a-InGaZnO4 at a low density of 5.53 g/cm³, O atom (bonded to 3 Ga; 3.14 Å from the defect) at an O vacancy (charge +2; the missing O was bonded to 3 Ga and 1 Zn; nearest metals Ga at 2.1 Å, Zn at 2.3 Å, Ga at 2.4 Å, Ga at 2.4 Å and Ga at 3.1 Å) by HSE06 on r2SCAN geometries (remark: such values missed their lab check; a learned potential made the glass) => ¹⁷O quadrupole coupling C_Q (eQV_zz/h) 5.76 MHz